DFT results

1. gas-phase reaction Zr(NMe2)3(OH) → Zr(NMe2)2(OH) + NMe2: PBE0-D3(BJ) initial-state Zr-N bond length for the ligand that is lost 2.043 Å, total Wiberg-Mayer bond index to the leaving ligand 0.95, relaxed force constant (1/compliance constant) of the scissile bond 277 N/m, Bader charge of the leaving ligand in the reactant -0.59 e, ΔE_elec for dissociation into unrelaxed fragments 389 kJ mol⁻¹
2. gas-phase reaction ZrCl3(NC4H8) → ZrCl3 + NC4H8, NC4H8: pyrrolidino: PBE0-D3(BJ) initial-state Zr-N bond length for the ligand that is lost 1.968 Å, total Wiberg-Mayer bond index to the leaving ligand 1.16, relaxed force constant (1/compliance constant) of the scissile bond 356 N/m, Bader charge of the leaving ligand in the reactant -0.43 e, ΔE_elec for dissociation into unrelaxed fragments 404 kJ mol⁻¹
3. gas-phase reaction Zr(NEtMe)(OMe)3 → Zr(OMe)3 + NEtMe: PBE0-D3(BJ) initial-state Zr-N bond length for the ligand that is lost 2.056 Å, total Wiberg-Mayer bond index to the leaving ligand 0.92, relaxed force constant (1/compliance constant) of the scissile bond 278 N/m, Bader charge of the leaving ligand in the reactant -0.59 e, ΔE_elec for dissociation into unrelaxed fragments 379 kJ mol⁻¹
4. gas-phase reaction ZrCl3(NSi2H6) → ZrCl3 + NSi2H6, NSi2H6: disilylamido: PBE0-D3(BJ) initial-state Zr-N bond length for the ligand that is lost 2.004 Å, total Wiberg-Mayer bond index to the leaving ligand 1.03, relaxed force constant (1/compliance constant) of the scissile bond 262 N/m, Bader charge of the leaving ligand in the reactant -0.51 e, ΔE_elec for dissociation into unrelaxed fragments 483 kJ mol⁻¹
5. gas-phase reaction ZrCl4(NH2Me) → ZrCl4 + MeNH2: PBE0-D3(BJ) initial-state Zr-N bond length for the ligand that is lost 2.419 Å, total Wiberg-Mayer bond index to the leaving ligand 0.33, relaxed force constant (1/compliance constant) of the scissile bond 87 N/m, Bader charge of the leaving ligand in the reactant 0.09 e, ΔE_elec for dissociation into unrelaxed fragments 140 kJ mol⁻¹